At the DD-RSH-CAM level, Zn at an interstitial site in zincblende gallium monophosphide in F-43m, #216 shows a distance from the Zn atom to its nearest neighbour, P (charge +2) of 2.40 Å.